Calculations on a defect pair of N on the O site and a missing O atom in argutite (germanium oxide) (lowest formation energy configuration for each q) with HSE06 (remark: the supercell may bias an open shell's anisotropy; not checked against measurements) yield a rate of change of the formation energy with equibiaxial tensile strain in (001), charge +2, Fermi level at the top of the valence band of -65 meV/% and a ∂E_form/∂ε for [100] uniaxial loading with free lateral relaxation, tensile strain positive, charge +2, Fermi energy at the VBM of -18 meV/%.
Calculations on atomic O adsorbed on bare monoclinic ZrO2(-111) (0.75/nm² coverage) with r2SCAN+rVV10 yield a deformation energy of the substrate of 0.52 eV, a ΔE_int of the deformed adsorbate and slab of -3.28 eV, a nonlocal dispersion contribution to the adsorption energy of -0.10 eV, a change in zero-point energy upon adsorption of 0.08 eV and a highest normal-mode wavenumber of the adsorbate in the harmonic approximation of 915 cm⁻¹.
Calculations on solid V(NMe2)4 (molecular crystal, space group P-1, 4 formula units per primitive cell) with rev-vdW-DF2 (remark: this method missed its lab check on differences between like compounds) yield a ZPE(gas) − ZPE(crystal) of -3.7 kJ mol⁻¹.
With r2SCAN, we obtain for an O atom (bonded to 1 In and 2 Ga; 2.89 Å from the defect) at an O vacancy (charge 0; the missing O was bonded to 1 In, 1 Ga and 2 Zn; nearest metals In at 1.5 Å, Ga at 1.8 Å, Zn at 1.8 Å, Zn at 2.8 Å and Ga at 3.7 Å) in amorphous phase of In-Ga-Zn-O with 2:1:1 cation stoichiometry (remark: such values missed their lab check; a learned potential made the glass) a nuclear quadrupole coupling constant C_Q of ¹⁷O of 5.57 MHz and a quadrupole asymmetry parameter η of 0.69.
Calculations on the 98 O atoms in amorphous In-Ga-Zn oxide (In:Ga:Zn = 3:1:1) (defect-free, quenched sample 2) with LAK on r2SCAN geometries (remark: such values missed their lab check; a learned potential made the glass) yield an overall mean magnitude of the ¹⁷O NMR quadrupolar coupling C_Q of 2.87 MHz, an average magnitude of C_Q(¹⁷O) for the 32 O atoms bonded to 3 metals of 4.09 MHz and an average magnitude of C_Q(¹⁷O) for the 66 O atoms bonded to 4 metals of 2.28 MHz.
With HSE06 on r2SCAN geometries, we obtain for an H atom (of a hydroxyl; nearest O at 0.969 and 2.30 Å; its O has Zn at 1.95 Å (which has 5 O), Ga at 1.96 Å (5 O)) at interstitial H (charge -1; as a hydroxyl; nearest metals Zn at 2.4 Å, Ga at 2.4 Å, Ga at 2.9 Å, Ga at 3.1 Å and Ga at 3.6 Å) in amorphous GaZnO_x (Ga/Zn = 5/1) (remark: such values missed their lab check, which had only other elements; a learned potential made the glass; metals trap two of the electrons, and in HSE06 such forms are almost never as stable as charge +1; includes a lasting rearrangement of the glass) a ²H quadrupole coupling C_Q (eQV_zz/h) of 0.287 MHz and a quadrupole asymmetry parameter η of 0.09.
With transition-state theory on rev-vdW-DF2//r2SCAN+rVV10, we obtain for the reaction [C4H7O2]* + HfCp(NMe2)3 → NMe2* + [C4H7O2]Hf(C5H5)(NMe2)2 (HfCp(NMe2)3 = (cyclopentadienyl)tris(dimethylamido)hafnium) at a full inhibitor layer of butanoic acid (bound by nPrCOOH + NH2* → C4H7O2* + NH3; 4.3 per nm²) on amorphous Si3N4 with 4.3 NH2 and 4.3 NH per nm² (1.16 nm² cell, gas at 10 Pa) (remark: not checked against measurements; from a constrained structure, not a true saddle; its edge-sharing tetrahedra may be unusually reactive; one patch of a glass that a learned potential made; the final products' energy is unknown; the slab has a lower form; with estimated vibrations) a log10(r_net / s⁻¹) per site at 150 °C, competing reactions neglected of -77.6, a log10(r_net / s⁻¹) per site at 250 °C, competing reactions neglected of -63.6 and a log10(r_net / s⁻¹) per site at 350 °C, competing reactions neglected of -54.1.
With PBEsol, we obtain for wurtzite AlN with Ca on 8.33% of the cation sites and O on 8.33% of the anion sites (zero stress, one Al44Ca4N44O4 special quasirandom structure (SQS)) a static dielectric tensor component ε_11 = ε_22 at constant strain (3 ∥ c) of 8.49 and a static relative permittivity ε_r along c at constant strain of 10.46.
Calculations on the second intermediate in the aqueous oxidation of the In-As bond of In(OH)2(H2O)-AsH2 (a cluster model of InAs) by H2O2 (3 further explicit waters, etchant at 1 mol/L, multistep oxidation; at this point: with the bond whole and no new group other than water on the metal after the oxidant has split) with ωB97M-V/SMD//B3LYP-D4 yield a Wiberg bond index of the In–As bond to the leaving group of 0.45, a q_IAO(central In) of 1.48 e and an intrinsic atomic orbital (IAO) charge of the departing arsenic of 0.74 e.
Calculations on Ca-substituted wurtzite ZnO (8.33% cation-site substitution) (zero stress, one Zn44Ca4O48 special quasirandom structure (SQS)) with HSE06 (remark: this method missed its lab check) yield a theoretical E_g (counting any defect levels) of 2.74 eV.
With RPA+rSE@PBEsol//r2SCAN+rVV10, we obtain for SiCl4 adsorbed on bare monoclinic HfO2(-111) (coverage 0.76 per nm², intact) (remark: not checked against measurements; at best metastable, as a reacted form is lower in r2SCAN+rVV10) a binding energy to the surface (negative if bound) of -1.74 eV.
With PBEsol + Landauer transport, we obtain for the fcc Cu(111) / Si-terminated fluorite CoSi2(111) junction (stack order bottom → top, 7:3 coincidence-lattice match, strained by at most 1.4%, twist angle 11° between consecutive crystals' close-packed rows) (remark: the same calculation in r2SCAN missed its lab check on sharp joins of pure metals; an idealized interface) a RA product of 1.68 fΩ m², an average electron reflection coefficient, incident from the bottom Cu of 67.3 %, an average reflection probability of electrons arriving from the overlying CoSi2 of 55.8 % and a Landauer conductance per unit area of 0.3657 ×10¹⁵ S/m².
With r2SCAN, we obtain for a freestanding 0.72 nm thick membrane with (100) surface orientation, made of copper (Fm-3m, cubic) (slab of 4 atomic layers, ordered O adlayer (7.8 atoms/nm²) on the top surface) (remark: not checked against measurements) an adsorption energy per O atom relative to ½ O2 (negative = bound, no ZPE) of -2.10 eV.
Calculations on electron-attachment-induced C2H4 loss from gas-phase ZrCl4(C2H4) giving ZrCl4⁻ with ωB97M-V//ωB97X-D3(BJ) (remark: not checked against measurements) yield a thermodynamic threshold energy at 0 K of -1.47 eV.
Calculations on a defect pair of C on the O site and Ge on the Si site in α-quartz silicon dioxide (P3_221, trigonal) (charge -1, spin 1/2, about C1 symmetry, nucleus: O with 1 Si at 1.60 Å and 1 Ge at 1.78 Å, 2.93 Å from the atom with the most spin) with PBEsol on HSE06 geometries yield a ¹⁷O A_iso of -2.46 MHz, an A_dip(¹⁷O) (A∥ = A_iso + 2A_dip) of -2.79 MHz, a C_Q(¹⁷O) of -5.16 MHz and a ∫(ρ↑ − ρ↓) dV over the atom's Voronoi cell of 0.015 electrons.
With scalar-relativistic PBE0, we obtain for the silver–iodine neutral-atom pair in isolation (lowest-energy state found, with respect to the isolated atoms) (remark: not checked against measurements) a V(r = 0.8 Å) of 698.5 eV, a V(r = 0.9 Å) of 445.8 eV, a V(r = 1 Å) of 282.7 eV, a V(r = 1.1 Å) of 178.6 eV, a V(r = 1.2 Å) of 113.2 eV and a V(r = 1.3 Å) of 72.12 eV.
With a mean-field microkinetic model on optB88-vdW//rev-vdW-DF2 (worse than guessing on published processes), we obtain for thermal atomic layer deposition of MoSi2 from MoI4 followed by SiH3CH3 on the Si-terminated (112) surface of tetragonal MoSi2 (doses: 10 Pa for 2 s then 100 Pa for 10 s, with 5 s purges) (remark: this model missed its lab check; growth from the precursor alone may be false; saturation is unsure, as dense layers rebuild the surface; a dose's limit may be the assumed depth at some temperatures; near this end, the cycles swing, perhaps falsely, and their mean is taken) an ALD window lower temperature limit, 50–400 °C scan of 325 °C and a top of the ALD temperature window over a 50 to 400 °C sweep of 325 °C.
Calculations on an O atom (bonded to 3 In; 3.55 Å from the defect) at interstitial H (charge -1; as H on metal; nearest metals In at 1.7 Å, Zn at 2.4 Å, Zn at 2.4 Å, Zn at 2.5 Å and In at 2.8 Å) in amorphous In-Ga-Zn oxide (In:Ga:Zn = 3:1:2) with r2SCAN (remark: not checked against measurements; a learned potential made the glass; usually not the lowest form at this charge; without the cell's charged background, about 0.2 eV higher per unit of positive charge; with the core hole its sign may differ) yield an O 1s binding energy shift without final-state effects, relative to the O average in the defect-free film of -0.01 eV and an O 1s binding energy shift in the initial-state approximation, relative to the same atom without the defect of 0.08 eV.
With r2SCAN on r2SCAN+rVV10 geometries, we obtain for a C atom (bonded to 2 H, N and C) of gaseous N,N-dimethylpropylamine (NMe2Pr) (free gas-phase molecule) a net Bader charge of the carbon atom in the ground state of 0.36 e and a Bader atomic charge q(C) in the core-hole final state, hole charge counted of -0.75 e.
With scalar-relativistic CCSD(T), we obtain for an isolated pair of neutral Mg and Ta atoms (lowest electronic state found, spin-unrestricted) (remark: unlike r2SCAN's) a difference between the numbers of majority- and minority-spin electrons at 0.3 Å of 1, a difference between the numbers of majority- and minority-spin electrons at 0.6 Å of 1, a difference between the numbers of majority- and minority-spin electrons at 2.4 Å of 3 and a difference between the numbers of majority- and minority-spin electrons at 2.6 Å of 3.
Calculations on the acetic acid attack in water that cleaves the Ge–O bond of a Ge(OH)3-OGe(OH)3 cluster used to model GeO2 (explicit solvation by 3 further H2O, 1 mol dm⁻³ etchant, by an associative mechanism) with ωB97M-V/SMD//B3LYP-D4 (remark: this method missed its lab check) yield a ΔE‡_elec(gas) contribution to ΔG‡ (25 °C) of -21.5 kJ mol⁻¹, a continuum solvation contribution to ΔG‡ at 25 °C of -11.8 kJ mol⁻¹, a zero-point correction to the Gibbs free energy barrier at 25 °C of 15.1 kJ mol⁻¹, a thermal enthalpy contribution to the Gibbs free energy of activation at 25 °C of -8.5 kJ mol⁻¹ and an entropy correction (-TΔS) to the Gibbs activation energy at 25 °C of 75.2 kJ mol⁻¹.
With r2SCAN, we obtain for an added Al atom in a-Si4O5N2 (defect charge +2, energetically preferred site of each cell, arithmetic mean over cells) (remark: this method missed its lab check; a learned potential made the glass; charge or spin leaves the guest in some cells) a nearest-neighbour distance from Al of 1.83 angstrom.
Calculations on one fluorine atom incorporated on the aluminum sublattice in the outermost plane of the aluminum-terminated (110) face of Al3Ti (relaxed F position: off-site) with r2SCAN+rVV10 on rescaled rev-vdW-DF2 geometries (remark: the same calculation in rev-vdW-DF2 missed its lab check on pure metals) yield a substitution energy ΔE_sub (F source: HF gas minus 0.5 H2, Al sink: solid Al) of -0.59 eV and an energy change on moving the impurity to this site from an equivalent site 5.4 Å below the surface of -2.83 eV.
With rev-vdW-DF2, we obtain for the elementary step *OH → *H + *O on the Al/Co-terminated (110) surface of CoAl (remark: this method missed its lab check) an activation energy from the adsorbed reactant of 0.80 eV.
With DD-PBE0 on HSE06 geometries, we obtain for a Co interstitial defect in 4H-silicon carbide (4H polytype, charge +1, spin 1, about C3v symmetry, nucleus: Si with 4 C at 1.88 to 1.90 Å, 3.78 Å from the atom with the most spin, mean of 3 alike) (remark: the isotropic part lacks core polarization) an isotropic ²⁹Si hyperfine parameter A_iso of -7.08 MHz and an anisotropic part b of the silicon-29 hyperfine interaction (where A∥ = a + 2b) of -0.74 MHz.
With ωB97M-V//ωB97X-D3(BJ), we obtain for the reaction GaH⁺(g) → Ga(g) + H⁺(g) (remark: not checked against measurements) a ΔE of dissociation at 0 K of 7.80 eV.
With LDA on r2SCAN+rVV10 geometries, we obtain for a shorted thin-film capacitor of wurtzite-structured Al0.67Sc0.33N(0001) with Ti-terminated TiN(111) as top and bottom electrodes (12 cation layers, ordered alloy whose minority cations form zigzag chains, rocksalt TiN pseudomorphic to the film, single ferroelectric domain, abrupt junctions) (remark: not checked against measurements; the electrode is strained by up to 5.6%) an E_⊥ in the film (normal to the film plane, negative if opposing P) of 3.4 MV/cm.
Calculations on a freestanding 0.74 nm thick membrane with (111) surface orientation, made of nickel monoaluminide (Pm-3m, cubic) (9 atomic layers thick, Al-terminated top and bottom, top side covered with 7.1 ordered N adatoms per nm²) with r2SCAN (remark: this method missed its lab check on elements' work functions) yield a (Φ_top + Φ_bottom)/2 of 4.28 eV.
With CCSD(T) with measured sublimation enthalpies, we obtain for deposition of solid Mo from gaseous Mo(CH2CHCH2)4 and HCHO by Mo(CH2CHCH2)4 + 6 HCHO → Mo + 6 C2H2 + 6 CO + 10 H2, with all other species gaseous a change in enthalpy on reaction, ΔH, at 298 K of 10.89 eV.
Calculations on the aq. reaction producing GeF(OH)2(OOH) + SiH3(OH) from H2O2 + GeF(OH)2(OSiH3) (solutes in molecular (undissociated) form, 1 M in pure water, implicit solvation only) with ωB97M-V/SMD//B3LYP-D4 (remark: checked against only a few measurements) yield a ΔG at 25 °C of 23.1 kJ mol⁻¹ and a Δ_rE (electronic) of 24.2 kJ mol⁻¹.
With scalar-relativistic r2SCAN, we obtain for an isolated pair of neutral P and Cr atoms (lowest electronic state found, classical scattering by the repulsive part of the potential, by centre-of-mass energy) (remark: not checked against measurements) a transport cross section at 100 eV of 3.05 Å², a transport cross section at 300 eV of 1.83 Å², a transport cross section at 1000 eV of 0.865 Å² and a transport cross section at 3000 eV of 0.388 Å².
Calculations on an In atom (bonded to 6 O; 3.88 Å from the defect) at an O vacancy holding one H (charge +1; as H on metal; the missing O was bonded to 1 In, 1 Ga and 2 Zn; nearest metals Ga at 1.8 Å, Zn at 2.0 Å, Zn at 2.4 Å, In at 2.6 Å and Zn at 3.5 Å) in amorphous phase of In-Ga-Zn-O with 2:1:3 cation stoichiometry with r2SCAN (remark: not checked against measurements; a learned potential made the glass; without the cell's charged background, about 0.2 eV higher per unit of positive charge; with the core hole its sign may differ) yield an In 1s binding energy shift without final-state effects, relative to the In average in the defect-free film of 0.45 eV and an In 1s binding energy shift in the initial-state approximation, relative to the same atom without the defect of 0.02 eV.